La3Co4Si4 in I-43m was studied in GGA-PBEsol (remark: the magnetic order is undecided), where its magnetic moment equals 0.09 μB/atom.

Within r²SCAN, MAX-phase Hf2AlC is found to have an elongation of the equilibrium shape of 1.1, a flatness of the equilibrium shape of 1, a share of the equilibrium shape on its main form of face of 41 %, a mean surface energy of the equilibrium shape of 2.08 J/m², a formation energy of a 5 nm particle of -0.492 eV per atom and a sphericity of the equilibrium shape of 0.93.

Within r2SCAN+U, tetragonal MoO(PO4) in P4/n is found to have a computed least direct gap of 2.38 eV.

The (001) surface of SrZnB2O5 in C2 was studied in r²SCAN, where its ionization potential equals 4.62 eV.

Within r²SCAN, the (10-10) surface of Ti2TaAlC2 in P63/mmc is found to have a work function of 3.91 eV.

The (0001) surface of SnTaS2 in P63/mmc was studied in RPBE, where its adsorption energy of OH by RPBE equals 0.20 eV.

Within r²SCAN, tetragonal CuGa5Se8 in P-42m is found to have an energy of the cheapest swap of two unlike atoms of 0.03 eV.

ThFe2Ge2 in I4/mmm was studied in r²SCAN, where its volume equals 17.6 Å³/atom.

Within r2SCAN+rVV10, tetragonal SrAc5Te8 in I-4 (remark: 68% if the elements aren't told apart) is found to have a share of the equilibrium shape on its main form of face of 33 %.

triclinic In4Sn3O12 in P-1 was studied in the study of doping limits (r2SCAN, against HSE06's band edges), where its n-type doping limit below the conduction-band bottom equals -0.70 eV, its p-type doping limit above the valence-band top equals 2.21 eV and its lower doping limit equals -0.70 eV.

Within r²SCAN, M-type lutetium tantalate(010) in C2/c is found to have an adsorption energy of H2O on a metal or metalloid ion of -0.98 eV, an adsorption energy of NH3 on a metal or metalloid ion of -1.03 eV and an adsorption energy of H2O on a metal or metalloid ion less that of NH3 of 0.05 eV.

Within r²SCAN, Hf5Ir3 in P63/mcm is found to have a bulk modulus of 171 GPa.

monoclinic FeCo6 in C2/m was studied in revTPSS, where its density equals 9.05 g/cm³ and its states at Fermi level equals 1.04 per eV per atom.

rhombohedral GaSn2Bi in R3m was studied in r2SCAN+rVV10, where its volume equals 33.3 Å³/atom.

Within r²SCAN, tetragonal gadolinium vanadate in I41/amd is found to have a magnetic moment of 0.00 μB/atom.

orthorhombic Mg3ZnTe4(120) in Pmn21 was studied in r2SCAN+rVV10, where its surface energy equals 0.41 J/m2.

monoclinic Sr17Cu18AgP18 in C2 was studied in HSE, where its computed band gap equals 0.00 eV.

Within HSE, Pb7MgTi8O24 in Pm-3m is found to have a computed band gap of 2.71 eV.

Within HSE, BaHoAgTe3 in Cmcm (remark: 4f levels left out) is found to have a computed least direct gap of 1.67 eV and a computed band gap with spin-orbit coupling of 1.14 eV.

Within r2SCAN+rVV10, EuGe2-type calcium disilicide is found to have a bulk modulus of 66 GPa.

Within r²SCAN, AuNbF6 in R-3 is found to have a magnetic moment of 0.00 μB/atom.

cubic V6FeSi in Pm-3 was studied in r²SCAN, where its mean energy of a set of vacancies equals 2.90 eV.

Within r²SCAN, tetragonal Y6In3O2(001) in I4/mmm (remark: on (001), next to In and Y) is found to have a barrier to splitting gaseous N2 in r2SCAN of 0.35 eV and an energy of N2's fragments side by side in r2SCAN of -3.87 eV.

orthorhombic ZnInGeAs3 in C2221 was studied in r²SCAN, where its density equals 5.41 g/cm³, its energy above competing phases equals 26 meV/atom and its cohesive energy equals 2.98 eV/atom.

orthorhombic ScHf2Sb in Cmcm was studied in r2SCAN+rVV10, where its elongation of the equilibrium shape equals 1, its flatness of the equilibrium shape equals 1.427, its share of the equilibrium shape on its main form of face equals 37 %, its mean surface energy of the equilibrium shape equals 1.53 J/m², its formation energy of a 5 nm particle equals -0.328 eV per atom and its sphericity of the equilibrium shape equals 0.91.

A neutral Ta vacancy in TaRu2Be in Fm-3m was studied in r²SCAN, where its change of the net moment by a vacancy equals 0.00 μB.

tetragonal Cu16Cd7NiO32 in I-4 was studied in r2SCAN+U, where its volume equals 10.5 Å³/atom.

Within r²SCAN, BaSr5O6 in C2/m is found to have a density of 5.20 g/cm³, an energy above competing phases of 16 meV/atom and a cohesive energy of 5.26 eV/atom.

Within r²SCAN, the (101) surface of Li2PbO3 in C2/c is found to have a surface energy of 0.67 J/m2.

Within GGA-PBEsol, tetragonal TiNb7(001) in I4/mmm is found to have a surface energy of 2.38 J/m2.

cubic Hf3Al3N in Fd-3m was studied in r²SCAN, where its magnetic moment equals 0.00 μB/atom.

rhombohedral BaHgHf7O16 in R3 was studied in r2SCAN0, where its computed least direct gap equals 4.79 eV, its density equals 9.80 g/cm³ and its energy above competing phases equals 64 meV/atom.